{"compound": "RbSSe2Sn", "space_group": "P-1", "system": "at 300 K", "method": "r2SCAN+rVV10", "cubic forces at classical thermal displacements percent of harmonic": 20, "four phonon percent of heat carrying phonons scattering": 18, "tunnelling percent of conductivity": 19}
{"compound": "Ba3SrRhO6", "space_group": "R-3c", "system": "at 300 K", "method": "DFT-r2SCAN", "cubic forces at classical thermal displacements percent of harmonic": 16, "four phonon percent of heat carrying phonons scattering": 4, "tunnelling percent of conductivity": 9}